First-principles data

With r²SCAN, we obtain for Yb2O2S (space group P-3m1) (remark: 4f levels left out) a computed smallest valence-to-conduction band gap at the same k-point of 3.630 eV.